Computed values

Calculations on a sheet of MnI2 with MS2 yield an EA of 3.68 eV.
Calculations on a freestanding sheet of SnSe2 (fixed SnS2 cell) with PET-OMAD-S (machine-learned potential) yield a frequency of the lowest Γ-point optical mode (negative values denote imaginary frequencies) of 111.6 cm⁻¹.
With EAM (force field), we obtain for CoPt2Ni (No. 47) (under biaxial strain of +1.5% in the (100) plane) an average volume per atom of 12.9 A^3/atom.
Calculations on Zr2GeSiO8 (No. 82) (-1.2% uniaxial strain parallel to [110]) with rigid-ion Morse (force field) yield an average volume per atom of 10.2 A^3/atom.